Simulation summary

- (110) ordered PbS$_{0.2}$Se$_{0.8}$ surface (I4/mmm, tetragonal), 12.1 Å thick film: GGA-PBEsol calculated band gap 0.8 eV
- zinc-blende SiGe (F-43m), (110) surface, 17.7 Å film, hydrogen-capped: GGA-PBEsol electron affinity 3.7 eV
- Al$_2$Cu intermetallic (P$\bar{3}$m1, trigonal), neutral native copper interstitial, 27-atom supercell under +2% (0001) biaxial strain ({111} of the parent cubic lattice): GGA-PBEsol (remark: doubtful) density of states within about 0.4 eV of the Fermi level 0.298 states/eV per atom
- PdNi intermetallic (C2/m, monoclinic), neutral palladium-site vacancy (next to 10 Ni and 2 Pd), 24-atom supercell: GGA-PBEsol mean outward shift of the defect site's first shell of neighbours -0.051 Å, largest shift of a host atom 0.092 Å
- (010) Ta$_3$CN$_2$ surface (Ama2, orthorhombic), 9.0 Å thick film: GGA-PBEsol density of states within about 0.2 eV of the Fermi level 0.476 states/eV per atom
- BiSbSeTe$_2$, ultrathin sheet: GGA-PBE electron affinity 4.4 eV
- B$_2$O$_3$ (R$\bar{3}$c, rhombohedral), ultrathin sheet, 1-layer-thick film: HSE06@PBE calculated band gap 7.6 eV; vs expt.: bulk B2O3 (amorphous): optical gap = 7.2 eV (UV absorption edge)
- InCu3O2 (R-3m), (0001) surface, 13.1 Å film: GGA-PBE calculated smallest direct gap 0.461 eV
- (100) ordered PbS$_{0.8}$Se$_{0.2}$ surface (C2/m, monoclinic), 6.2 Å thick film: r²SCAN ionization energy 4.8 eV
- NbCrN (P4/nmm), (100) surface, 6.0 Å film: vdW-DF-cx work function 3.6 eV
- (110) Ag surface, 8.5 Å thick film: rSCAN (remark: doubtful: it includes the strain energy of another functional's geometry) surface energy 1.0 J/m2; vs expt.: Ag (Fm-3m): mean surface energy = 1.13 J/m²
- α-HgI2 (P42/nmc): LDA calculated smallest direct gap 0.968 eV; vs expt.: band gap = 2.13 eV (300 K)
- brucite-type H$_2$MnO$_2$: SCAN (remark: not the ground state) largest spin moment on one atom 4.472 μB; vs expt.: ordered moment = 4.9 μB (trigonal, for Mn, 4.2 K)
- CdI2-type MgI$_2$, ultrathin sheet, 2-layer-thick film: CHGNet 0.3.0+D3(BJ) (machine-learned potential) cleavage energy 0.3 J/m2
- (11$\bar{2}$0) GeSi$_2$C$_2$Sn surface (P3m1, trigonal), 7.0 Å thick film: GGA-PBE density of states within about 0.2 eV of the Fermi level 0.423 states/eV per atom
- AuCu$_2$I$_3$ (gold copper iodide) (P3m1, trigonal), neutral iodine-site vacancy (site 3 of 6), 36-atom supercell: GGA-PBEsol (remark: doubtful: the moment doesn't fit the electron count, so bands are partly filled on this k-mesh) net spin moment of the cell 0.506 μB, largest spin moment on one atom 0.030 μB
- Sn2Si4C3Ge3 (Pmm2), neutral C interstitial, 24-atom cell: GGA-PBE density of states within about 0.4 eV of the Fermi level 0.062 states/eV per atom
- TiSnO$_4$ (titanium tin oxide) (I$\bar{4}$m2, tetragonal): rigid-ion Morse (force field) volume 12 Å³/atom
- AlAg intermetallic (P4/mmm, tetragonal), neutral aluminum-site vacancy (next to 4 Ag and 8 Al), in the silver-rich limit, using a cell of 24 atoms: SevenNet-0 (machine-learned potential) formation energy 0.4 eV
- Al$_4$B$_2$As$_3$Sb$_3$ (P3m1, trigonal), tellurium dopant on an antimony site (next to 4 Al), substitution level 1/9: revPBE calculated gap between filled and empty levels 0.000 eV
- CsTlPb$_2$Br$_6$ (cesium thallium lead bromide) (Pmn2$_1$, orthorhombic): AM05 formation energy -1.2 eV/atom
- SiO2 (P6322), neutral O interstitial, 36-atom cell: GGA-PBE (remark: doubtful) largest spin moment on one atom 1.488 μB
- Co$_2$NiSi$_6$ (cobalt nickel silicide) (Immm, orthorhombic): GGA-PBEsol lattice constant a 3.760 Å, lattice constant b 5.334 Å, lattice constant c 11.30 Å, density 5.058 g/cm³, mean distance to the nearest neighbour 2.298 Å, shortest distance between two atoms 2.293 Å
- Ni$_6$PSn$_2$ (P$\bar{6}$2m, hexagonal): PET-OMat-S (machine-learned potential) volume 13 Å³/atom
- ZrHf2TiO8 (Pm): LDA mean distance from Ti to its 5 nearest neighbours 1.903 Å, mean distance from Hf to its 5 nearest neighbours 1.996 Å
- HfTe2 (P-3m1), sheet, 5 layers: LDA work function 5.0 eV
- layered LiNbO$_2$, nitrogen dopant on an oxygen site, substitution level 1/16: r²SCAN lattice constant a 2.919 Å, lattice constant c 10.40 Å, mean distance from the doped site to its 6 nearest neighbours 2.096 Å, change in volume per atom 0.750 %
- Ba$_2$SrCaTi$_4$O$_{12}$ (I4/mmm, tetragonal): GGA-PBEsol (remark: doubtful: the cell and its end members may not have kept one structure) energy of mixing from BaSrTi2O6 and BaCaTi2O6 in the P4/mmm structure 0.340 meV/atom
- CdZn$_3$Se$_2$STe (Cmm2, orthorhombic): PET-OMat-S (machine-learned potential) shear modulus (Hill average) 23.26 GPa, Young's modulus (Hill average) 60.61 GPa, highest zone-centre vibration of the computed cell 276.9 cm⁻¹, energy of mixing from CdZn3Se3Te and CdZn3S3Te in the Pmm2 structure 1.991 meV/atom
- Al$_4$HfZrC$_5$ (aluminum hafnium zirconium carbide) (Cm, monoclinic), tin dopant on an aluminum site (site 2 of 4), substitution level 1/12: RPBE (remark: doubtful: it includes the strain energy of another functional's geometry) substitution energy 2.2 eV
- Cs3CuO (P63/mmc): LDA volume 35 Å³/atom
- (001) Sr surface (Im$\bar{3}$m, cubic), 21.0 Å thick film: r²SCAN work function 2.5 eV; vs expt.: Sr (Fm-3m): work function = 2.74 eV (approximate, photoelectric threshold)